Simulation summary

zirconium boride (space group P6/mmm, hexagonal), boron-site silver (Ag_{B}) by PBEsol on r2SCAN geometries (remark: not checked against measurements; may not be converged with the cell's size) -> heat of solution of silver (references: bulk Ag and bulk B) 5.46 eV
Ta4N5 (space group I4/m), interstitial Zr by optB86b-vdW on r2SCAN geometries (remark: not checked against measurements; it pushes an atom of Ta off its site) -> solution energy of Zr relative to bulk Zr -0.91 eV
niobium disilicide (space group P6222, hexagonal), silicon-site manganese (Mn_{Si}) by PBEsol on r2SCAN geometries (remark: not checked against measurements) -> heat of solution of manganese (references: bulk Mn and bulk Si) 1.77 eV
SnO2 in non-crystalline form, one Ar atom, deepest energy well in a single cell, centered 1.93 Å from the closest atom of the undisturbed matrix, with a closest contact of 2.56 Å between Ar and O by r2SCAN+rVV10 (remark: not checked against measurements; a learned potential made the glass) -> energy of solution from the gas phase (negative if energetically favourable) 2.14 eV, E_sol(with ZPE) − E_sol(without ZPE) 0.04 eV